First-principles data

At the HSE06-D3(BJ)//r²SCAN+rVV10 with a ωB97M-V cluster correction level, the etch step (*O)3Si(NH2) + HF(g) + HF(g) → (*O)3SiF + HF(g) + NH3(g) (HF replacing NH2, with a second HF as the proton's relay) on α-cristobalite SiO₂(101) surface with 4.9 NH₂ groups per nm² (cell area 1.63 nm²) (remark: not checked against measurements; the surface is metastable, as it has a lower form) shows a co-adsorption energy of both molecules before reaction (negative if bound) of -1.33 eV, a reaction energy (from the separated reactants to the separated products) of -0.65 eV, a reaction energy (from the separated reactants to the adsorbed products, before desorption) of -1.43 eV and a desorption energy of both gaseous products of 0.79 eV.
At the r²SCAN+rVV10 level, the reaction N-ZrCl3* + NH3 + NH3 → N-ZrCl2(NH2)* + NH3·HCl (co-reactant's ligand exchange; following N-H* + ZrCl4 → N-ZrCl3* + HCl; the grafted Zr is bonded to one N and three NH2 of the surface) on β-Si₃N₄(0001), surface coverage 6.0 NH₂ nm⁻² and 6.0 NH nm⁻² (1.50 nm² supercell) (remark: not checked against measurements) shows a co-adsorption energy of both molecules before reaction (negative if bound) of -0.92 eV and a reaction energy (from the separated reactants to the adsorbed products, before desorption) of -0.40 eV.
At the RPBE//r²SCAN+rVV10 level, the etch step (*Si)2(*SiBr)SiBr + H2O(g) + H2O(g) → (*Si)2(*SiBr)Si(OH) + HBr(g) + H2O(g) (H2O replacing Br, with a second H2O as the proton's relay) on Si(100)-(2×1), with one Br on each dimer atom (1.18 nm² cell) (remark: not checked against measurements) shows a co-adsorption energy of both molecules before reaction (negative if bound) of -0.14 eV, a reaction energy (from the separated reactants to the separated products) of 0.00 eV, a reaction energy (from the separated reactants to the adsorbed products, before desorption) of -0.05 eV and a desorption energy of both gaseous products of 0.05 eV.